Calculated properties

| compound | case | functional | remark | result |
|---|---|---|---|---|
| glassy phosphosilicate network of composition Si₃₂P₄O₇₄ with 0.125 P atoms per Si | one NO molecule, closest guest–host pair N···O at 2.16 Å, in one cell's bottleneck, bounded by a ring of 7 Si, 2 P and 9 O and centred 1.5 Å from the nearest atom of the glass without the guest | rev-vdW-DF2 on r2SCAN+rVV10 geometries | not checked against measurements; the glass is a bond-switching model; the search can miss sites where the gas takes an electron or reacts | permeation energy barrier ΔE_perm (top of the easiest pathway through the glass, with the free gas as zero) 0.87 eV; diffusion activation energy E_D (maximum along the most favourable pathway through the glass, measured from the most stable site) 1.13 eV |
| amorphous silicon oxycarbide with 9% C and no H (modelled as Si42C10O64) | one N2 molecule, at one cell's bottleneck, in a ring of 9 Si and 9 O atoms, centred 2.44 Å from the nearest atom of the undisturbed glass, closest contact N to O 2.56 Å | r2SCAN+rVV10 | not checked against measurements; the glass is a bond-switching model; for the intact gas, which may also react with the glass | permeation energy barrier ΔE_perm (top of the easiest pathway through the glass, with the free gas as zero) 0.31 eV; diffusion activation energy E_D (maximum along the most favourable pathway through the glass, measured from the most stable site) 0.60 eV; ΔZPE (permeation barrier) 0.05 eV |
| amorphous hydrogenated silicon carbonitride (a-SiCN:H) containing 21 at.% hydrogen (Si₄₆N₃₂C₂₆H₂₈ model) | one He atom | PBE0-D3(BJ) on r2SCAN+rVV10 geometries | not checked against measurements; the glass is a bond-switching model | median of E_TS − E_gas for permeation over 5 cells (TS: highest point of the easiest path through the glass, gas: free-gas reference state) 0.56 eV; median diffusion barrier over 5 cells (highest point on the lowest-barrier path through the glass, relative to the lowest-energy site) 0.58 eV |
| amorphous hydrogenated silicon carbonitride (a-SiCN:H) containing 39 at.% hydrogen (Si₃₆N₂₂C₂₈H₅₄ model) | one Xe atom, at the bottleneck of one simulation cell, centered 2.03 Å from the nearest atom of the unperturbed glass, shortest guest–host contact Xe···H 2.32 Å | r2SCAN on r2SCAN+rVV10 geometries | not checked against measurements; the glass is a bond-switching model | permeation energy barrier ΔE_perm (top of the easiest pathway through the glass, with the free gas as zero) 1.91 eV; diffusion activation energy E_D (maximum along the most favourable pathway through the glass, measured from the most stable site) 1.30 eV |
| FSG dielectric (SiOF) with [F] = 7 at.% (Si₃₆F₈O₆₈) | one HF molecule | r2SCAN on r2SCAN+rVV10 geometries | not checked against measurements; the glass is a bond-switching model; in some cells the gas only turns or shifts at the saddle | median of E_TS − E_gas for permeation over 5 cells (TS: highest point of the easiest path through the glass, gas: free-gas reference state) 0.01 eV; median diffusion barrier over 5 cells (highest point on the lowest-barrier path through the glass, relative to the lowest-energy site) 0.35 eV |
| normal-density amorphous SiO₂ generated by bond switching | one Ar atom, one amorphous cell, at its Si7O7 ring bottleneck, nearest atom 2.33 Å from the center in the gas-free matrix, minimum penetrant–matrix distance Ar–O 2.62 Å | PBE0-D3(BJ) on r2SCAN+rVV10 geometries | the same calculation in r2SCAN+rVV10 missed its lab check on average over such films; the glass is a bond-switching model | permeation energy barrier ΔE_perm (top of the easiest pathway through the glass, with the free gas as zero) 1.03 eV; diffusion activation energy E_D (maximum along the most favourable pathway through the glass, measured from the most stable site) 1.15 eV |
| amorphous-phase Al₂SiO₅ | one He atom, closest guest–host pair He···O at 2.06 Å, in one cell's bottleneck, bounded by a ring of 3 Al, 2 Si and 5 O and centred 1.78 Å from the nearest atom of the glass without the guest | PBE0-D3(BJ) on r2SCAN+rVV10 geometries | not checked against measurements; a learned potential made the glass | permeation energy barrier ΔE_perm (top of the easiest pathway through the glass, with the free gas as zero) 1.05 eV |
| amorphous-phase HfO₂ | one H2 molecule, one amorphous cell, at its Hf5O5 ring bottleneck, nearest atom 0.88 Å from the center in the gas-free matrix, minimum penetrant–matrix distance H–O 1.74 Å | r2SCAN+rVV10 | not checked against measurements; a learned potential made the glass; bonds of the glass change; for the intact gas, which may also react with the glass | permeation energy barrier ΔE_perm (top of the easiest pathway through the glass, with the free gas as zero) 1.26 eV; diffusion activation energy E_D (maximum along the most favourable pathway through the glass, measured from the most stable site) 1.06 eV; ΔZPE (permeation barrier) 0.19 eV |
| Si₂₂C₂₂O₃₃H₆₆ model of organosilicate glass (SiCOH) with a methyl-to-silicon ratio of 1 | one Ar atom, at the bottleneck of one simulation cell, centered 1.66 Å from the nearest atom of the unperturbed glass, shortest guest–host contact Ar···H 2.53 Å | PBE0-D3(BJ) on r2SCAN+rVV10 geometries | not checked against measurements; the glass is a bond-switching model; the gas only turns or shifts at the saddle; one of the path's saddles is unconfirmed, so the barrier may be too low | permeation energy barrier ΔE_perm (top of the easiest pathway through the glass, with the free gas as zero) 0.31 eV; diffusion activation energy E_D (maximum along the most favourable pathway through the glass, measured from the most stable site) 0.45 eV |
| organosilicate glass (SiCOH) in porous form (methyl:Si = 2:3, cell formula Si₂₇C₁₈O₄₅H₅₄) | one Kr atom, at the bottleneck of one simulation cell, centered 2.49 Å from the nearest atom of the unperturbed glass, shortest guest–host contact Kr···H 2.95 Å | r2SCAN+rVV10 | not checked against measurements; the glass is a bond-switching model | permeation energy barrier ΔE_perm (top of the easiest pathway through the glass, with the free gas as zero) -0.12 eV; diffusion activation energy E_D (maximum along the most favourable pathway through the glass, measured from the most stable site) 0.10 eV; ΔZPE (permeation barrier) 0.01 eV |
| SiO₂ glass with six Si atoms per OH group (represented by Si₃₆O₇₅H₆) | one CH4 molecule, passing through one cell's bottleneck ring (10 Si, 10 O), centered 0.72 Å from the nearest glass atom before insertion, nearest contact H···H = 1.77 Å | r2SCAN+rVV10 | not checked against measurements; the glass is a bond-switching model | permeation energy barrier ΔE_perm (top of the easiest pathway through the glass, with the free gas as zero) 2.10 eV; diffusion activation energy E_D (maximum along the most favourable pathway through the glass, measured from the most stable site) 2.41 eV; ΔZPE (permeation barrier) 0.14 eV |
| borophosphosilicate glass with three B and two P to 14 Si (modelled as Si28B6P4O75) | one NO molecule | rev-vdW-DF2 on r2SCAN+rVV10 geometries | not checked against measurements; the glass is a bond-switching model; the search can miss sites where the gas takes an electron or reacts | median of E_TS − E_gas for permeation over 5 cells (TS: highest point of the easiest path through the glass, gas: free-gas reference state) 0.60 eV; median diffusion barrier over 5 cells (highest point on the lowest-barrier path through the glass, relative to the lowest-energy site) 0.90 eV |
| amorphous SiBCN with 8% H (modelled as Si28B24N54C8H10) | one N2 molecule, at one cell's bottleneck, in a ring of 8 Si, 3 B and 11 N atoms, centred 1.91 Å from the nearest atom of the undisturbed glass, closest contact N to H 2.21 Å | r2SCAN+rVV10 | not checked against measurements; the glass is a bond-switching model; for the intact gas, which may also react with the glass | permeation energy barrier ΔE_perm (top of the easiest pathway through the glass, with the free gas as zero) 1.18 eV; ΔZPE (permeation barrier) 0.06 eV |
| amorphous SiOCN with 11 at.% H (Si₄₀O₄₀N₁₈C₁₀H₁₄ model) | one Ne atom | PBE0-D3(BJ) on r2SCAN+rVV10 geometries | not checked against measurements; the glass is a bond-switching model; in some cells the top is approximate, as no saddle converged | median of E_TS − E_gas for permeation over 5 cells (TS: highest point of the easiest path through the glass, gas: free-gas reference state) 0.34 eV; median diffusion barrier over 5 cells (highest point on the lowest-barrier path through the glass, relative to the lowest-energy site) 0.44 eV |
| amorphous-phase HfSiO₄ | one Ne atom, closest guest–host pair Ne···O at 2.29 Å, in one cell's bottleneck, bounded by a ring of 2 Hf, 4 Si and 6 O and centred 1.85 Å from the nearest atom of the glass without the guest | PBE0-D3(BJ) on r2SCAN+rVV10 geometries | not checked against measurements; a learned potential made the glass | permeation energy barrier ΔE_perm (top of the easiest pathway through the glass, with the free gas as zero) 0.97 eV; diffusion activation energy E_D (maximum along the most favourable pathway through the glass, measured from the most stable site) 1.01 eV |
| amorphous-phase ZrO₂ | one Ar atom, one amorphous cell, at its Zr5O5 ring bottleneck, nearest atom 1.74 Å from the center in the gas-free matrix, minimum penetrant–matrix distance Ar–O 2.36 Å | rev-vdW-DF2 on r2SCAN+rVV10 geometries | not checked against measurements; a learned potential made the glass; bonds of the glass change; a lower path may be missing | permeation energy barrier ΔE_perm (top of the easiest pathway through the glass, with the free gas as zero) 5.85 eV; diffusion activation energy E_D (maximum along the most favourable pathway through the glass, measured from the most stable site) 4.50 eV |
| C₉₆H₅₄ model of a-C:H at 36 at% H | one triplet O2 molecule, bottleneck in one amorphous cell, ringed by 26 C atoms, centred 1.43 Å from the closest atom of the unperturbed matrix, shortest contact d(O–H) = 1.70 Å | r2SCAN+rVV10 | not checked against measurements; the glass is a bond-switching model; the search can miss sites where the gas takes an electron or reacts | permeation energy barrier ΔE_perm (top of the easiest pathway through the glass, with the free gas as zero) 1.64 eV; ΔZPE (permeation barrier) 0.05 eV |
| amorphous TiO2 | one H2 molecule, at one cell's bottleneck, in a ring of 5 Ti and 5 O atoms, centred 1.83 Å from the nearest atom of the undisturbed glass, closest contact H to O 1.97 Å | rev-vdW-DF2 on r2SCAN+rVV10 geometries | not checked against measurements; a learned potential made the glass; for the intact gas, which may also react with the glass | permeation energy barrier ΔE_perm (top of the easiest pathway through the glass, with the free gas as zero) 1.58 eV; diffusion activation energy E_D (maximum along the most favourable pathway through the glass, measured from the most stable site) 1.33 eV |
| hydrogenated amorphous silicon nitride (SiN:H) with 20% H (modelled as Si44N62H26) | one Ar atom, at one cell's bottleneck, in a ring of 6 Si and 6 N atoms, centred 1.03 Å from the nearest atom of the undisturbed glass, closest contact Ar to H 2.16 Å | r2SCAN on r2SCAN+rVV10 geometries | not checked against measurements; the glass is a bond-switching model | permeation energy barrier ΔE_perm (top of the easiest pathway through the glass, with the free gas as zero) 4.32 eV; diffusion activation energy E_D (maximum along the most favourable pathway through the glass, measured from the most stable site) 4.42 eV |
| CH₂-bridged OSG (SiCOH) with CH₂ at 25% of the bridging sites (modeled as Si₃₂C₁₆O₄₈H₃₂) | one HF molecule, one amorphous cell, at its Si7O7 ring bottleneck, nearest atom 2.42 Å from the center in the gas-free matrix, minimum penetrant–matrix distance H–O 1.59 Å | r2SCAN+rVV10 | not checked against measurements; the glass is a bond-switching model | permeation energy barrier ΔE_perm (top of the easiest pathway through the glass, with the free gas as zero) -0.22 eV; diffusion activation energy E_D (maximum along the most favourable pathway through the glass, measured from the most stable site) 0.36 eV; ΔZPE (permeation barrier) 0.08 eV |
| organosilicate glass (SiCOH) with one methyl group to three Si (modelled as Si30C10O55H30) | one CH4 molecule, at one cell's bottleneck, centred 1.27 Å from the nearest atom of the undisturbed glass, closest contact H to H 2.01 Å | r2SCAN on r2SCAN+rVV10 geometries | not checked against measurements; the glass is a bond-switching model | permeation energy barrier ΔE_perm (top of the easiest pathway through the glass, with the free gas as zero) 0.70 eV; diffusion activation energy E_D (maximum along the most favourable pathway through the glass, measured from the most stable site) 0.74 eV |
| amorphous-phase Ta₂O₅ | one H2 molecule, one amorphous cell, at its Ta5O5 ring bottleneck, nearest atom 1.48 Å from the center in the gas-free matrix, minimum penetrant–matrix distance H–O 2.12 Å | r2SCAN+rVV10 | not checked against measurements; a learned potential made the glass | permeation energy barrier ΔE_perm (top of the easiest pathway through the glass, with the free gas as zero) 1.02 eV; diffusion activation energy E_D (maximum along the most favourable pathway through the glass, measured from the most stable site) 1.11 eV; ΔZPE (permeation barrier) 0.14 eV |
| amorphous Ga2O3 | one He atom, at one cell's bottleneck, in a ring of 4 Ga and 4 O atoms, centred 1.59 Å from the nearest atom of the undisturbed glass, closest contact He to O 2.06 Å | rev-vdW-DF2 on r2SCAN+rVV10 geometries | not checked against measurements; a learned potential made the glass | permeation energy barrier ΔE_perm (top of the easiest pathway through the glass, with the free gas as zero) 1.39 eV; diffusion activation energy E_D (maximum along the most favourable pathway through the glass, measured from the most stable site) 1.26 eV |
| amorphous-phase HfAl₂O₅ | one He atom, closest guest–host pair He···O at 2.07 Å, in one cell's bottleneck, bounded by a ring of 4 Al, 2 Hf and 6 O and centred 1.83 Å from the nearest atom of the glass without the guest | r2SCAN on r2SCAN+rVV10 geometries | not checked against measurements; a learned potential made the glass | permeation energy barrier ΔE_perm (top of the easiest pathway through the glass, with the free gas as zero) 1.27 eV; diffusion activation energy E_D (maximum along the most favourable pathway through the glass, measured from the most stable site) 1.07 eV |
| amorphous GeS2 | one Ar atom, at one cell's bottleneck, centred 2.53 Å from the nearest atom of the undisturbed glass, closest contact Ar to S 3.02 Å | r2SCAN+rVV10 | not checked against measurements; a learned potential made the glass; the top is approximate, as no saddle converged | permeation energy barrier ΔE_perm (top of the easiest pathway through the glass, with the free gas as zero) 0.54 eV; diffusion activation energy E_D (maximum along the most favourable pathway through the glass, measured from the most stable site) 0.78 eV; ΔZPE (permeation barrier) 0.02 eV |
| amorphous-phase AlN | one Kr atom | rev-vdW-DF2 on r2SCAN+rVV10 geometries | not checked against measurements; a learned potential made the glass; in some cells a lower path may be missing, or the gas only turns or shifts at the saddle | median of E_TS − E_gas for permeation over 5 cells (TS: highest point of the easiest path through the glass, gas: free-gas reference state) 8.50 eV; median diffusion barrier over 5 cells (highest point on the lowest-barrier path through the glass, relative to the lowest-energy site) 5.24 eV |
| amorphous-phase Si₄O₅N₂ | one NH3 molecule, closest guest–host pair H···O at 1.94 Å, in one cell's bottleneck, bounded by a ring of 7 Si, 3 N and 4 O and centred 2.03 Å from the nearest atom of the glass without the guest | PBE0-D3(BJ) on r2SCAN+rVV10 geometries | not checked against measurements; a learned potential made the glass; a lower path may be missing | permeation energy barrier ΔE_perm (top of the easiest pathway through the glass, with the free gas as zero) 1.47 eV; diffusion activation energy E_D (maximum along the most favourable pathway through the glass, measured from the most stable site) 2.31 eV |